Calculated properties

Calculations on a C atom (in C11H19O2Ti; bonded to 3 H and O) of the adsorbed product of the step O-Ti(C5Me5)(OMe)2* + H2O → O-Ti(C5Me5)(OH)(OMe)* + MeOH (earlier: Ti(C5Me5)(OMe)3 binds at O-H and loses OMe as MeOH) on hydroxylated (001) face of anatase-phase TiO₂ bearing 4.7 terminal OH groups per square nanometer (coverage 0.78 per nm²) with PBEsol ΔSCF on r²SCAN+rVV10 geometries (remark: not checked against measurements; the real surface's full reconstruction is left out; the product may have lower forms) yield a core-level C 1s binding-energy shift (relative to C bonded to 3 H and O in gaseous Ti(C5Me5)(OMe)3) of 0.26 eV.

Calculations on a C atom (bonded to 3 H and Al; C-Al 1.99 Å) of intact adsorbed AlMe3 on clean monoclinic HfO₂(1̄11) slab (coverage 0.76 per nm²) with HSE06 ΔSCF on r²SCAN+rVV10 geometries (remark: not checked against measurements) yield a C 1s XPS chemical shift vs. gas-phase Al(CH3)3 (its C bonded to 3 H and Al) of -1.17 eV.

With r²SCAN ΔSCF on r²SCAN+rVV10 geometries, we obtain for a C atom (in C10H10O3Y; bonded to H, O and 2 C; one of 2 alike) of the adsorbed product of the step O-Y(C5H5)2* + O3 → O-Y(C5H5)(C5H5O3)* (earlier: YCp3 binds at O-H and loses Cp as CpH) on α-cristobalite SiO2(101) with 4.9 single silanols per nm² (coverage 0.61 per nm²) (remark: not checked against measurements; the product may have lower forms) a core-level C 1s binding-energy shift (relative to C bonded to H, 2 C and Y in gaseous YCp3) of 2.05 eV, an initial-state part of the C 1s shift (relative to C bonded to H, 2 C and Y in gaseous YCp3) of 2.30 eV and a final-state (screening) part of the C 1s shift (relative to C bonded to H, 2 C and Y in gaseous YCp3) of -0.25 eV.

Calculations on a C atom (bonded to 3 C) of intact adsorbed Pt(MeCp)Me3 on β-Si₃N₄ (0001) surface without adsorbates (coverage 0.67 per nm²) with HSE06 ΔSCF on r²SCAN+rVV10 geometries (remark: not checked against measurements; the surface is metastable, as it has a lower form; partly dissociated, with a bond stretched by over 18%; at best metastable, as a reacted form is lower) yield a core-level C 1s binding-energy shift (relative to C bonded to 3 C and Pt in gaseous Pt(MeCp)Me3) of 0.07 eV.

With HSE06 ΔSCF on r²SCAN+rVV10 geometries, we obtain for a C atom (bonded to 2 H, C and S) of intact adsorbed EtSH on fluorinated wurtzite ZnO(101̄0) with 11.9 F per nm² (coverage 0.75 per nm²) (remark: not checked against measurements; the surface is metastable, as it has a lower form; a bond of the surface opens) a C 1s BE shift from C bonded to 2 H, C and S in gaseous EtSH of 0.94 eV.

With RPBE ΔSCF on r²SCAN+rVV10 geometries, we obtain for a C atom (bonded to H and 2 C; one of 4 alike) of intact adsorbed ZrCp(NMe2)3 on Si-terminated bare CoSi₂(111) surface (outermost trilayer Si-Co-Si) (coverage 0.91 per nm²) (remark: not checked against measurements; partly dissociated, with a bond stretched by over 18%; the hole is probably overscreened in this small cell; a charge-transfer final state, so the main line may lie higher) a core-level C 1s binding-energy shift (relative to C bonded to H, 2 C and Zr in gaseous ZrCp(NMe2)3, after adding the adsorbate-free surface's work function) of -0.81 eV.

Calculations on a C atom (in C5MoO5; bonded to O and Mo; one of 3 alike) of the adsorbed product of the step Mo(CO)6 → Mo(CO)5* + CO* on uncovered (0001) face of cobalt (coverage 1.19 per nm²) with RPBE ΔSCF on r²SCAN+rVV10 geometries (remark: not checked against measurements; the product may have lower forms) yield a C 1s core-level shift (work function of the adsorbate-free surface added) with respect to C bound to O and Mo in gaseous molybdenum hexacarbonyl of -2.66 eV.

Calculations on a C atom (in C12H33HfN4; bonded to 3 H and C; 3.8 Å above the adsorbate-free surface's top heavy atom; one of 3 alike) of reacted Hf(NEtMe)4 (turned into C12H33HfN4 (with H from the slab, on O)) on a-Al₂O₃ (7.2 OH/nm²) (coverage 0.45 per nm²) with r²SCAN ΔSCF on r²SCAN+rVV10 geometries (remark: not checked against measurements; one small patch, and a learned potential made the glass; the surface is metastable, as it has a lower form; other products may be lower) yield a C 1s binding energy shift relative to C bonded to 3 H and one C in gas-phase Hf(NEtMe)4 of 0.02 eV.